DFT results

an antiparallel bilayer of SnS2 in AbC AcB stacking, sites lettered from the bottom, anions in capitals, doped by two symmetric gates, carriers at 300 K, atoms held fixed
functional: rev-vdW-DF2
remark: not checked against measurements
carrier density in layer 1 from the bottom normalized to the total of 0.3×10¹³ electrons/cm²: 0.37
carrier density in layer 2 from the bottom normalized to the total of 0.3×10¹³ electrons/cm²: 0.63
carrier density in layer 1 from the bottom normalized to the total of 1×10¹³ electrons/cm²: 0.39
carrier density in layer 2 from the bottom normalized to the total of 1×10¹³ electrons/cm²: 0.61
carrier density in layer 1 from the bottom normalized to the total of 3×10¹³ electrons/cm²: 0.43
carrier density in layer 2 from the bottom normalized to the total of 3×10¹³ electrons/cm²: 0.57

a 4-layer stack of H-MoTe2 in AbA BcB CaC AbA stacking, sites lettered from the bottom, anions in capitals, doped by two symmetric gates, carriers at 300 K, atoms held fixed
functional: rev-vdW-DF2
remark: not checked against measurements
carrier density in layer 1 from the bottom normalized to the total of 0.3×10¹³ electrons/cm²: 0.33
carrier density in layer 2 from the bottom normalized to the total of 0.3×10¹³ electrons/cm²: 0.41
carrier density in layer 3 from the bottom normalized to the total of 0.3×10¹³ electrons/cm²: 0.21
carrier density in layer 4 from the bottom normalized to the total of 0.3×10¹³ electrons/cm²: 0.05
carrier density in layer 1 from the bottom normalized to the total of 1×10¹³ electrons/cm²: 0.33
carrier density in layer 2 from the bottom normalized to the total of 1×10¹³ electrons/cm²: 0.39

4-layer MoS2 nanosheet with AbA–BcB–AbA–BcB interlayer registry, notation starts at the bottom, capitals mark anions, charge added by symmetric dual gating, carriers thermalized at 300 K, structure kept fixed
functional: rev-vdW-DF2
remark: not checked against measurements
carrier density in layer 1 from the bottom normalized to the total of 0.3×10¹³ electrons/cm²: 0.17
carrier density in layer 2 from the bottom normalized to the total of 0.3×10¹³ electrons/cm²: 0.29
carrier density in layer 3 from the bottom normalized to the total of 0.3×10¹³ electrons/cm²: 0.40
carrier density in layer 4 from the bottom normalized to the total of 0.3×10¹³ electrons/cm²: 0.14
carrier density in layer 1 from the bottom normalized to the total of 1×10¹³ electrons/cm²: 0.20
carrier density in layer 2 from the bottom normalized to the total of 1×10¹³ electrons/cm²: 0.28

4-layer WS2 nanosheet with AbA–BcB–AbA–BcB interlayer registry, notation starts at the bottom, capitals mark anions, charge added by symmetric dual gating, carriers thermalized at 300 K, structure kept fixed
functional: rev-vdW-DF2
remark: not checked against measurements
carrier density in layer 1 from the bottom normalized to the total of 0.3×10¹³ electrons/cm²: 0.18
carrier density in layer 2 from the bottom normalized to the total of 0.3×10¹³ electrons/cm²: 0.29
carrier density in layer 3 from the bottom normalized to the total of 0.3×10¹³ electrons/cm²: 0.40
carrier density in layer 4 from the bottom normalized to the total of 0.3×10¹³ electrons/cm²: 0.14
carrier density in layer 1 from the bottom normalized to the total of 1×10¹³ electrons/cm²: 0.20
carrier density in layer 2 from the bottom normalized to the total of 1×10¹³ electrons/cm²: 0.27

4-layer stack of InSe in AbbA BccB AbbA BccB stacking, notation starts at the bottom, capitals mark anions, charge added by symmetric dual gating, carriers thermalized at 300 K, structure kept fixed
functional: rev-vdW-DF2
remark: not checked against measurements
carrier density in layer 1 from the bottom normalized to the total of 0.3×10¹³ electrons/cm²: 0.23
carrier density in layer 2 from the bottom normalized to the total of 0.3×10¹³ electrons/cm²: 0.28
carrier density in layer 3 from the bottom normalized to the total of 0.3×10¹³ electrons/cm²: 0.26
carrier density in layer 4 from the bottom normalized to the total of 0.3×10¹³ electrons/cm²: 0.23
carrier density in layer 1 from the bottom normalized to the total of 1×10¹³ electrons/cm²: 0.23
carrier density in layer 2 from the bottom normalized to the total of 1×10¹³ electrons/cm²: 0.28